First-principles data

TaMoTeSe₃, sheet by WC (remark: doubtful: it includes the strain energy of another functional's geometry) → energy of mixing from TaMoTe4 and TaMoSe4 as such sheets -3.956 meV/atom